- gas-phase Si2H6 activation by Ru(CH2CHCH2)2 through oxidative addition to yield Ru(CH2CHCH2)2(SiH3)2: ωB97X-D3(BJ) Hirshfeld charge of Ru in the first reactant 0.36 e, Si-Si bond length (reacting bond, second reactant) 2.33 Å, Si-Si Mayer bond order (reacting bond, second reactant) 0.95, Hirshfeld charge of the reacting Si atom in the second reactant 0.2 e